diffusion of the pair of substitutional Al and a vacancy on Si sites along the (112)[1-10] symmetric tilt grain boundary in C11b WSi2 | RPBE (remark: not checked against measurements) | segregation energy from the same defect in bulk WSi2 (negative if bound): -1.49 eV